Computed values

| Formula | Space group | Case | Method | S (p-type, 10²¹ cm⁻³, 600 K, constant τ) [uV/K] | m*_cond (p = 10²¹ cm⁻³, T = 600 K) [m0] | Nv*K* at 600 K for a hole density of 10²¹ cm⁻³ | p-type power factor maximised over carrier concentration at 600 K for a 10 fs scattering time [μW/(cm K²)] | Peak thermoelectric power factor (PF) for holes along the most favourable axis at 600 K with a constant relaxation time of 10 fs [μW/(cm K²)] | Peak σS² along the most favourable axis relative to σS² along the least favourable axis at equal p-type doping (600 K) |
|---|---|---|---|---|---|---|---|---|---|
| RbCu₃O₂ | P-3m1, trigonal | temperature: 600, bands: hse06, doping: 21 | Boltzmann transport at a constant relaxation time (r²SCAN's bands fitted to HSE06's, with spin-orbit coupling) | 130 | 1.32 | 2.6 | 36.5 | 55.0 | 237.7 |
| Cs₂TiTe₃ | Cmcm, orthorhombic | temperature: 600, bands: hse06, doping: 21 | Boltzmann transport at a constant relaxation time (r²SCAN's bands fitted to HSE06's, with spin-orbit coupling) | 80 | 0.72 | 2.7 | 39.4 | 118.7 | 780.8 |
| CaC2 | Pa-3 | temperature: 600, bands: hse06, doping: 21 | Boltzmann transport at a constant relaxation time (r²SCAN's bands fitted to HSE06's, with spin-orbit coupling) | 265 | 3.31 | 3.9 | 59.7 | 59.7 | 1.0 |
| ZnNiO₃ | R-3, rhombohedral | temperature: 600, bands: hse06, doping: 21 | Boltzmann transport at a constant relaxation time (r²SCAN's bands fitted to HSE06's, with spin-orbit coupling) | 291 | 3.91 | 4.2 | 61.0 | 64.1 | 1.2 |
| BaSr₂PbTe₄ | Cmmm, orthorhombic | temperature: 600, bands: hse06, doping: 21 | Boltzmann transport at a constant relaxation time (r²SCAN's bands fitted to HSE06's, with spin-orbit coupling) | 139 | 1.78 | 1.9 | 31.0 | 35.4 | 1.3 |
| BaI₂ | Pa-3, cubic | temperature: 600, bands: hse06, doping: 21 | Boltzmann transport at a constant relaxation time (r²SCAN's bands fitted to HSE06's, with spin-orbit coupling) | 121 | 3.44 | 0.5 | 13.8 | 13.8 | 1.0 |
| Li₃P | Fm-3m, cubic | temperature: 600, bands: hse06, doping: 21 | Boltzmann transport at a constant relaxation time (r²SCAN's bands fitted to HSE06's, with spin-orbit coupling) | 118 | 0.59 | 7.3 | 70.8 | 70.8 | 1.0 |
| CsTlCl₂ | Fm-3m, cubic | temperature: 600, bands: hse06, doping: 21 | Boltzmann transport at a constant relaxation time (r²SCAN's bands fitted to HSE06's, with spin-orbit coupling) | 207 | 3.26 | 1.9 | 36.8 | 36.8 | 1.0 |
| KSbS₂ | C2/c, monoclinic | temperature: 600, bands: hse06, doping: 21 | Boltzmann transport at a constant relaxation time (r²SCAN's bands fitted to HSE06's, with spin-orbit coupling) | 84 | 1.54 | 0.9 | 12.4 | 28.8 | 7.0 |
| RhPTe | Pbca, orthorhombic | temperature: 600, bands: hse06, doping: 21 | Boltzmann transport at a constant relaxation time (r²SCAN's bands fitted to HSE06's, with spin-orbit coupling) | 86 | 0.80 | 2.6 | 26.7 | 50.3 | 3.6 |
| NaTlGa₂Te₄ | P4/mcc, tetragonal | temperature: 600, bands: hse06, doping: 21 | Boltzmann transport at a constant relaxation time (r²SCAN's bands fitted to HSE06's, with spin-orbit coupling) | 87 | 1.61 | 0.9 | 21.2 | 40.2 | 5.1 |
| As₄S₄ | I-42m, tetragonal | temperature: 600, bands: hse06, doping: 21 | Boltzmann transport at a constant relaxation time (r²SCAN's bands fitted to HSE06's, with spin-orbit coupling) | 70 | 1.35 | 0.8 | 13.7 | 25.8 | 3.5 |
| PdO₂ | Pnnm, orthorhombic | temperature: 600, bands: hse06, doping: 21 | Boltzmann transport at a constant relaxation time (r²SCAN's bands fitted to HSE06's, with spin-orbit coupling) | 225 | 2.50 | 3.7 | 57.1 | 88.7 | 2.2 |
| As₂S₃ | R-3m, rhombohedral | temperature: 600, bands: hse06, doping: 21 | Boltzmann transport at a constant relaxation time (r²SCAN's bands fitted to HSE06's, with spin-orbit coupling) | 129 | 0.74 | 6.2 | 66.8 | 78.5 | 1.8 |
| CsLaTe₂ | R-3m, rhombohedral | temperature: 600, bands: hse06, doping: 21 | Boltzmann transport at a constant relaxation time (r²SCAN's bands fitted to HSE06's, with spin-orbit coupling) | 76 | 1.47 | 0.8 | 11.4 | 14.2 | 2.7 |
| AgCu₃O₂ | R-3m, rhombohedral | temperature: 600, bands: hse06, doping: 21 | Boltzmann transport at a constant relaxation time (r²SCAN's bands fitted to HSE06's, with spin-orbit coupling) | 173 | 2.31 | 2.1 | 36.4 | 45.0 | 2.3 |